| compound | symmetry | method | remark | Ca4Co–Ca4Pt mixing energy (Pm-3m endmembers as reference) [meV/atom] |
|---|---|---|---|---|
| Ca8CoPt | Fm-3m | r²SCAN | doubtful | -3.191 |